According to GGA-PBEsol, the NaTaO3 (100) surface (Cmcm, No. 63) (slab thickness = 7.2 Å) has an ionization energy of 7.5 eV.

According to PET-OMat-S (machine-learned potential), the FeCoNi (010) surface (Imm2, No. 44) (slab thickness = 8.8 Å) has a specific surface energy of 2.5 J m-2.

At the PW91 level, the (11-20) surface of wurtzite MgTe (P63mc) (6.8 Å film) shows an ionization energy of 5.8 eV.

At the r2SCAN+rVV10 level, neutral v_Zr (site 2 of 2) in Zr3NbC4 (R-3m, No. 166) (periodic cell with 32 atoms) shows a DOS within ~0.4 eV of EF of 0.291 states/eV per atom.

According to EAM (force field), the (100) surface of WPtPd (Imm2) (4.1 Å film) has a specific surface energy of 2.4 J m-2.

According to r2SCAN+rVV10, Bi_Zr in ZrPtS4 (P3m1, No. 156) (site fraction 1/4) (remark: doubtful: it includes the strain energy of another functional's geometry) has a ΔE_sub of 5.6 eV.

According to PET-OMat-S (machine-learned potential), Fe6Sn3Si2Ge (P-6m2, No. 187) has a volume of 16 Å³ per atom.

According to EAM (force field), AgAl6 (C2/m, No. 12) has a frequency of the lowest Γ-point optical mode (negative values denote imaginary frequencies) of 100.8 cm⁻¹.

At the GGA-PBE level, the (010) surface of Ga2AlAs2Sb (Cm) (6.3 Å film) shows a specific surface energy of 0.6 J m-2.

At the PBE+D3 level, I_Se in SnSSe (P-3m1, No. 164) (site fraction 1/8) (remark: doubtful: it includes the strain energy of another functional's geometry) shows a ΔE_sub of -0.1 eV.

According to GGA-PBEsol, the (11-20) surface of Hf4C3N (R-3m) (8.2 Å film) (remark: doubtful: it includes the strain energy of another functional's geometry) has a specific surface energy of 3.8 J m-2.

According to DFT-LDA, Ta3Nb2C5 (Immm, No. 71) (remark: doubtful: it includes the strain energy of another functional's geometry) has a ΔEf of -0.7 eV per atom.

At the SevenNet-l3i5 (machine-learned potential) level, Fe_Co (next to 6 Co, 1 Ge and 6 Si) in Co4GeSi3 (R3, No. 146) (site fraction 1/16) shows a ΔE_sub of 0.3 eV.

At the BLYP level, the (11-20) surface of NbWCN (P3m1) (4.4 Å film) shows a work function φ of 3.5 eV.

According to RPBE, In_Sn in MoSnSi (P3_212, No. 153) (site fraction 1/9) (remark: doubtful: it includes the strain energy of another functional's geometry) has a ΔE_sub of 0.1 eV.

According to LAK, the (11-20) surface of PbS (P63mc) (8.2 Å film) has an EA of 3.2 eV. In experiments on PbS (Fm-3m), the electron affinity is 4.6 eV (300 K).

At the PBE+D3 level, the (010) surface of Cd2Zn2Se3Te (Cm) (6.3 Å film) shows an ionization energy of 5.6 eV.

According to PET-OMat-S (machine-learned potential), PtPd3Ge4 (Cmc2_1, No. 36) has a volume of 17 Å³ per atom.

According to GGA-PBE, the (110) surface of TaTiRu2 (P4/mmm) (8.8 Å film) has a mean distance to the closest neighbouring atom of 2.637 Å, a film thickness t from the outermost nuclear positions of 6.757 Å and a minimum interatomic distance of 2.565 Å.

According to GGA-PBEsol, a neutral Y vacancy (14-fold site) in Y3Au2 (P4/mbm) (30-atom cell, Au-rich) has an E_form of 0.4 eV.

At the GGA-PBEsol level, the In3P2Sb (100) surface (Imm2, No. 44) (slab thickness = 8.6 Å) shows an EA of 3.9 eV.

According to r²SCAN, B2Te5 (I4/m, No. 87) has a ΔEf of 0.2 eV per atom.

At the GGA-PBE level, Al2BP3 (Pm, No. 6) (remark: doubtful) shows a CBM effective mass of 0.41 mₑ.

According to GGA-PBE, Sn substituting for Ga (site 3 of 5) in Ga5AlP6 (P3m1) (6.67% Sn) (remark: doubtful) has a calculated maximum gap around the Fermi energy of 1.334 eV.

According to GGA-PBEsol, neutral As_Nb (next to 2 As and 4 P) in TaNbAsP (Cm, No. 8) (36-site supercell, all Δμ = 0 relative to the elemental phases) (remark: doubtful) has an E_form of 4.2 eV.

At the GGA-PBEsol level, Si substituting for Ga in GaAl2B2N5 (R3m) (1 in 4) shows a cell parameter a of 2.907 Å, a c-axis length of 35.72 Å, a mean distance between the dopant and its 4 nearest neighbours of 1.745 Å and a per-atom volume change ΔV/V0 of -1.083 %.

According to GGA-PBEsol, L21 CrCo2Al has a cell parameter a of 5.637 Å. In experiments on CrCo2Al (Fm-3m), a = 5.727 Å (L2_1, polycrystal, annealed 1100 K, 24 h).

According to r2SCAN+D4, Cu substituting for Zn in Mg2ZnO3 (P-3m1) (1 in 9) has a total spin magnetic moment of the cell of 1 μB and a largest local spin magnetic moment μ_spin of 0.667 μB.

According to GGA-PBEsol, neutral Pd_i in PdCd3 (Pm-3m, No. 221) (periodic cell with 32 atoms) has a maximum host-atom displacement Δr_max of 1.180 Å.

At the GFN1-xTB (tight binding) level, a 2D slab of B3P2N shows an in-plane ⟨Y2D⟩ of 157.4 N/m.

At the WC level, the CdAl5 (001) surface (P2/m, No. 10) (slab thickness = 14.4 Å) shows a work function φ of 4.0 eV.

At the GGA-PBE level, rock-salt ScSb (Fm-3m) shows a ρ_calc of 5.418 g/cc, a mean distance to the closest neighbouring atom of 2.945 Å and an average nearest-neighbor distance around Sc (CN = 6) of 2.945 Å.